First-principles data

Task: estimate the HSE06 hybrid DFT result for RbZnAs (space group P6₃/mmc, no. 194).
Answer: calculated least direct gap 1.09 eV